We ran r2SCAN+D4 on trigonal sulfur (S) in P3121, no. 152 and found that its calculated lowest direct bandgap is 2.597 eV. We ran DFT-PBE on Ga5Al2P2As5 in R3m (+3% uniaxial strain along [1-100], other dimensions held) and found that its strain energy per atom is 7.716 meV/atom and its longitudinal stress in uniaxial tension (+) or compression (−) is 3.658 GPa. We ran DFT (LDA) on hexagonal As2 Nb1 Sc1 in P-6m2, no. 187 and found that its formation energy per atom is -1.0 eV/atom. When bcc molybdenum (uniaxial strain ε = +2.4% along [111]) is calculated with SCAN, the DOS within ~0.2 eV of E_F is 0.556 states/eV per atom, the average Fermi velocity is 8.490 10⁵ m/s, the strain energy per atom is 0.047 meV/atom and the longitudinal stress in uniaxial tension (+) or compression (−) is 5.977 GPa. When monoclinic Pb9 Si7 in Cm, no. 8 is calculated with DFT-r2SCAN, the density ρ is 6.873 g/cm^3, the avg. NN distance r_NN is 2.643 Å, the unit cell dimension a is 8.921 Å, the length of lattice vector b is 8.871 Å, the c-axis lattice parameter is 12.59 Å and the β angle of the conventional unit cell is 90.52 degrees. When chalcopyrite magnesium silicon nitride in I-42d, no. 122 ((001) in-plane biaxial strain of +1.5%) is calculated with MACE-MPA-0 (machine-learned potential), the cell volume per atom is 11 Å^3/atom. When orthorhombic Cr2 O10 Sr4 Ti1 in Imm2, no. 44 is calculated with PBE+U, the unit cell dimension a is 3.919 Å, the length of lattice vector b is 27.94 Å and the c-axis lattice parameter is 3.922 Å. When hexagonal PrH3O3 is calculated with DFT-PBE, the net magnetization is 0.3 μB per atom.